- osmium monosilicide (OsSi) [Pm$\bar{3}$m], vacancies created by randomly removing Si atoms, 6.1 defects per 100 lattice sites, i.e. 12% of the Si sublattice: GGA-PBEsol density 14.4 g/cm³, volume change from the perfect crystal with as many sites (uncertain by 0.5 points or more) -2.5 %
- amorphous Ru37Ta37N26: r²SCAN (remark: not checked against measurements; a learned potential made the glass) density 13.24 g/cm³, rough bulk modulus 230 GPa